First-principles data

strontium palladium phosphide Sr2Pd3P3 [No. 71], r2SCAN-relaxed structure, a < b < c by r2SCAN + SOC → ballistic conductance per area (across the (001) plane) 0.140 ×10¹⁵ S/m², ballistic conductance per area (across the (100) plane) 0.298 ×10¹⁵ S/m², ballistic conductance per area (across the (010) plane) 0.283 ×10¹⁵ S/m², ballistic conductance per area (across the (110) plane) 0.321 ×10¹⁵ S/m², ballistic conductance per area (across the (101) plane) 0.297 ×10¹⁵ S/m², ballistic conductance per area (across the (011) plane) 0.282 ×10¹⁵ S/m²
Nb2SnC MAX phase [P63/mmc] by LAK (remark: not checked against measurements) → ballistic conductance per area (across the (0001) plane) 0.448 ×10¹⁵ S/m², ballistic conductance per area (across the (10-10) plane) 0.710 ×10¹⁵ S/m², ballistic conductance per area (across the (11-20) plane) 0.696 ×10¹⁵ S/m², ballistic conductance per area (across the (10-11) plane) 0.704 ×10¹⁵ S/m², ballistic conductance per area (mean over all planes) 0.638 ×10¹⁵ S/m²
hafnium nickel silicide Hf2Ni3Si4 [No. 64], structure optimized with r2SCAN, axes chosen so that b > c > a by LAK → ballistic conductance per area (across the (001) plane) 0.379 ×10¹⁵ S/m², ballistic conductance per area (across the (100) plane) 0.449 ×10¹⁵ S/m², ballistic conductance per area (across the (010) plane) 0.232 ×10¹⁵ S/m², ballistic conductance per area (across the (110) plane) 0.436 ×10¹⁵ S/m², ballistic conductance per area (across the (101) plane) 0.424 ×10¹⁵ S/m², ballistic conductance per area (across the (011) plane) 0.359 ×10¹⁵ S/m²
lanthanum palladium arsenide LaPdAs [No. 194], DFT-r2SCAN optimised crystal structure by LAK (remark: its Fermi surface is small, so slight doping could change this greatly) → ballistic conductance per area (across the (0001) plane) 0.0201 ×10¹⁵ S/m², ballistic conductance per area (across the (10-10) plane) 0.0498 ×10¹⁵ S/m², ballistic conductance per area (across the (11-20) plane) 0.0496 ×10¹⁵ S/m², ballistic conductance per area (across the (10-11) plane) 0.0462 ×10¹⁵ S/m²
FeB-type hafnium monosilicide by GGA-PBEsol (remark: not checked against measurements) → ballistic conductance per area (across the (001) plane) 0.232 ×10¹⁵ S/m², ballistic conductance per area (across the (100) plane) 0.242 ×10¹⁵ S/m², ballistic conductance per area (across the (010) plane) 0.255 ×10¹⁵ S/m², ballistic conductance per area (across the (110) plane) 0.249 ×10¹⁵ S/m², ballistic conductance per area (across the (101) plane) 0.242 ×10¹⁵ S/m², ballistic conductance per area (across the (011) plane) 0.253 ×10¹⁵ S/m²
LuNiC2 [Amm2] by LAK (remark: not checked against measurements; the lattice has imaginary phonons at 295 K in one or more functionals) → ballistic conductance per area (across the (111) plane) 0.431 ×10¹⁵ S/m², ballistic conductance per area (mean over all planes) 0.353 ×10¹⁵ S/m²
lutetium platinum silicide LuPt2Si2 [No. 139], DFT-r2SCAN optimised crystal structure by r2SCAN meta-GGA → ballistic conductance per area (across the (001) plane) 0.724 ×10¹⁵ S/m², ballistic conductance per area (across the (100) plane) 0.619 ×10¹⁵ S/m², ballistic conductance per area (across the (110) plane) 0.606 ×10¹⁵ S/m², ballistic conductance per area (across the (101) plane) 0.651 ×10¹⁵ S/m², ballistic conductance per area (across the (111) plane) 0.625 ×10¹⁵ S/m²
WC-type NbN [P-6m2], r2SCAN structure by LAK → ballistic conductance per area (across the (0001) plane) 0.0444 ×10¹⁵ S/m², ballistic conductance per area (across the (10-10) plane) 0.0606 ×10¹⁵ S/m², ballistic conductance per area (across the (11-20) plane) 0.0606 ×10¹⁵ S/m², ballistic conductance per area (across the (10-11) plane) 0.0548 ×10¹⁵ S/m²